MgCdZn2S4 (magnesium cadmium zinc sulfide) in Cm, (001) in-plane biaxial strain of +2.4%
functional: DFT-PBEsol
energy relative to the unstrained cell: 6.337 meV/atom
mean in-plane stress, positive in tension: 1.960 GPa

α-GeTe in R3m, +1% biaxial strain in the (0001) plane, other dimensions held
functional: PET-MAD-S 1.6 (machine-learned potential)
energy relative to the unstrained cell: 1.744 meV/atom
mean in-plane stress, positive in tension: 0.960 GPa

Be2SnSiAs4 in I-4, (110) in-plane biaxial strain of -0.8%
functional: DFT (r2SCAN)
energy relative to the unstrained cell: 1.421 meV/atom
mean in-plane stress, positive in tension: -1.411 GPa

Cs3Au2I (cesium gold iodide) in Immm, uniaxial strain ∥ [001]: -3%
functional: DFT (r2SCAN)
energy relative to the unstrained cell: 1.065 meV/atom
uniaxial stress, positive in tension: -0.212 GPa

gamma-Si3N4 in Fd-3m, +2.4% uniaxial strain along [001]
functional: PET-OMAD-S (machine-learned potential)
energy relative to the unstrained cell: 6.169 meV/atom
uniaxial stress, positive in tension: 9.933 GPa

Mg2SiO4 in Cmc21, +2.4% biaxial strain in the (001) plane, other dimensions held
functional: MS0
energy relative to the unstrained cell: 11.22 meV/atom
mean in-plane stress, positive in tension: 8.265 GPa

B3 BeTe, (111) in-plane biaxial strain of +0.5%
functional: GFN1-xTB (tight binding)
energy relative to the unstrained cell: 0.705 meV/atom
mean in-plane stress, positive in tension: 1.045 GPa

InAl2N3 (indium aluminum nitride) in P-3m1, uniaxial strain ∥ [11-20]: -0.8%
functional: PET-OMat-S (machine-learned potential)
energy relative to the unstrained cell: 0.602 meV/atom
uniaxial stress, positive in tension: -2.460 GPa